Calculated properties

DFT (PBEsol) predicts that Li8SO3 (Pm-3m) (remark: doubtful: the cell and its end members may not have kept one structure) has an energy of mixing from Li2O and Li2S in the Fm-3m structure of 110.6 meV/atom.